When the (10-10) surface of Re2N (space group P63/mmc) (4.9 Å film) is calculated with DFT (PBE), the work function is 5.1 eV. When an atomically thin sheet of Janus PtSSe (space group P3m1) (4-layer) is calculated with optB88-vdW (remark: doubtful), the work function is 5.8 eV.